Q: What does r2SCAN give for the (110) surface of cubic BaF2 in Fm-3m (ending in BaF2 over BaF2)?
A: The energy of filled surface states above the top of the valence band is 0.38 eV and the mean in-plane tensile surface stress is 0.2 N/m.